DFT results

## GaPSe₃S (P1)
r²SCAN+rVV10 results
average QTAIM atomic volume of Ga: 14.1 Å^3
average QTAIM atomic volume of P: 13.8 Å^3
average QTAIM atomic volume of Se: 31.0 Å^3
average QTAIM atomic volume of S: 28.5 Å^3

## Sr2Pd5Cu2Bi (P4/mbm)
DFT-r2SCAN results
average QTAIM atomic volume of Sr: 16.9 Å^3
average QTAIM atomic volume of Pd: 20.6 Å^3
average QTAIM atomic volume of Cu: 13.2 Å^3
average QTAIM atomic volume of Bi: 25.2 Å^3

## CoV₅O₁₂ (P1)
r²SCAN+U results
average QTAIM atomic volume of Co: 9.3 Å^3
average QTAIM atomic volume of V: 7.8 Å^3
average QTAIM atomic volume of O: 15.8 Å^3

## K₂Ga₂Sn (I4/mmm)
DFT-r2SCAN results
average QTAIM atomic volume of K: 26.1 Å^3
average QTAIM atomic volume of Ga: 25.8 Å^3
average QTAIM atomic volume of Sn: 54.3 Å^3

## VNi2Cu (P4/mmm)
DFT-r2SCAN results
average QTAIM atomic volume of V: 9.8 Å^3
average QTAIM atomic volume of Ni: 12.1 Å^3
average QTAIM atomic volume of Cu: 11.1 Å^3

## BaAu₂GeSe₂S₂ (C2)
r²SCAN+rVV10 results
average QTAIM atomic volume of Ba: 28.4 Å^3
average QTAIM atomic volume of Au: 26.6 Å^3
average QTAIM atomic volume of Ge: 14.0 Å^3
average QTAIM atomic volume of Se: 29.6 Å^3
average QTAIM atomic volume of S: 27.1 Å^3

## ZnMnSiO₄ (Cmcm)
r²SCAN+U results
average QTAIM atomic volume of Zn: 10.3 Å^3
average QTAIM atomic volume of Mn: 9.7 Å^3
average QTAIM atomic volume of Si: 2.8 Å^3
average QTAIM atomic volume of O: 13.5 Å^3

## W₃TeO₁₂ (P1)
DFT-r2SCAN results
average QTAIM atomic volume of W: 8.7 Å^3
average QTAIM atomic volume of Te: 8.2 Å^3
average QTAIM atomic volume of O: 14.0 Å^3

## YAgF₄ (I4₁md)
DFT-r2SCAN results
average QTAIM atomic volume of Ag: 21.7 Å^3
average QTAIM atomic volume of Y: 12.7 Å^3
average QTAIM atomic volume of F: 16.9 Å^3

## Sc2Zn5Sn (Cmcm)
DFT-r2SCAN results
average QTAIM atomic volume of Sc: 12.7 Å^3
average QTAIM atomic volume of Zn: 17.2 Å^3
average QTAIM atomic volume of Sn: 31.0 Å^3

## NdPdGa (Pnma)
DFT-r2SCAN results
average QTAIM atomic volume of Nd: 20.2 Å^3
average QTAIM atomic volume of Pd: 23.6 Å^3
average QTAIM atomic volume of Ga: 18.8 Å^3

## CsNiAsF₆ (C2)
r²SCAN+U results
average QTAIM atomic volume of Cs: 37.0 Å^3
average QTAIM atomic volume of Ni: 9.3 Å^3
average QTAIM atomic volume of As: 13.3 Å^3
average QTAIM atomic volume of F: 15.3 Å^3